Computed values

| Formula | Space group | Case | Theory | Remark | Result |
|---|---|---|---|---|---|
| Ge₂Te₃ | No. 166 | ultrathin sheet, 1 layer | rev-vdW-DF2 | - | DOS within ~0.2 eV of EF 0.659 states/eV per atom |
| SrCuCo2F8 | Cmmm | (010) surface, 10.8 Å film | DFT-r2SCAN | - | electron affinity χ 5.6 eV |
| Pb₄SeS₂ | No. 12 | - | DFT-r2SCAN | - | volume per atom 28 Å^3/atom |
| Sc₃GaAl₄N₈ | No. 8 | - | HISS | - | calculated largest energy gap near the Fermi level 5.283 eV; calculated E_gap (HOMO-LUMO) 5.283 eV |
| TaRh3 | P63/mmc | (0001) surface, 8.8 Å film | HISS | - | E_vac − EF 4.6 eV |
| Ti₃Ir₂Pd | No. 123 | - | PET-OMat-S (machine-learned potential) | - | formation energy per atom -0.8 eV per atom |
| Mn3Au4 | I4/mmm | V substituting for Mn (14-fold site), 1 in 15 | DFT-PBEsol | not the ground state | substitution energy E_sub 0.3 eV |
| Au₃InSbBi | No. 11 | - | PET-OMAD-S (machine-learned potential) | doubtful: it relaxed to a cell whose proportions differ from the given one's by over 8% | softest optical mode frequency at q = 0 (negative if unstable) 25.33 cm⁻¹ |
| RhBi4 | P4/nbm | - | MACE-MPA-0 (machine-learned potential) | - | volume per atom 28 Å^3/atom |
| Zr₄ZnIn | No. 12 | (010) slab, 7.8 Å film | DFT-HSE06 | doubtful: it includes the strain energy of another functional's geometry | specific surface energy 1.6 J m-2 |
| Au₃GeSb | No. 2 | - | DFT-r2SCAN | doubtful | volume per atom 22 Å^3/atom |
| Cu2As2ClF9 | P1 | close pair | LDA+U | not the ground state | net spin magnetization integrated over the cell 4 μB; maximum local spin moment 0.774 μB |
| Ca₂ZnNAs | No. 11 | (010) slab, 3.8 Å film | DFT-HSE06 | - | calculated Eg^dir 1.092 eV |
| Fe₃Pd₅ | No. 123 | (110) slab, 9.6 Å film | HSEsol | doubtful: it includes the strain energy of another functional's geometry | specific surface energy 1.7 J m-2 |
| W₇Mo₅ | No. 12 | - | DFT-r2SCAN | - | volume per atom 16 Å^3/atom |
| Y₂ScCu₃ | No. 123 | neutral Y-site vacancy (VY), 24-atom cell | DFT-HSE06 | - | DOS within ~0.4 eV of EF 0.632 states/eV per atom |
| Si₃Ge₅O₁₆ | No. 1 | - | SevenNet-l3i5+D3(BJ) (machine-learned potential) | - | formation energy per atom -2.1 eV per atom |
| TaNbVC2 | R3m | B substituting for C (next to 3 Ta and 3 V), 1 in 14 | DFT-r2SCAN | - | DOS within ~0.4 eV of EF 0.394 states/eV per atom |
| Sr2Pt2In | C2/c | (100) surface, 5.0 Å film | DFT-r2SCAN | - | specific surface energy 0.8 J m-2 |
| Sc₃VRu₄ | No. 166 | - | DFT-PBEsol | - | DOS within ~0.4 eV of EF 0.643 states/eV per atom |
| FeIr₆Pt | No. 123 | neutral Fe-site vacancy (VFe), 32-atom cell | rMS-RPBEl | - | DOS within ~0.4 eV of EF 1.158 states/eV per atom; spin polarization ratio near the Fermi energy 11.78 %; maximum local spin moment 2.911 μB |
| TiPtSe₄ | - | Ta replacing Ti (TaTi) in a sheet, 1 in 6 | r²SCAN+SOC | doubtful: it includes the strain energy of another functional's geometry | substitution energy E_sub 1.4 eV |
| BaAu₂AlSn | No. 67 | Ge replacing Sn (GeSn), 1 in 6 | PET-MAD-S 1.6 (machine-learned potential) | - | substitution energy E_sub 0.4 eV |
| Al6P2As3Sb | P3m1 | neutral P-on-As antisite (site 3 of 3), 48-atom cell, from the pure elements | MS2 | doubtful: it includes the strain energy of another functional's geometry | formation energy E_f -0.3 eV |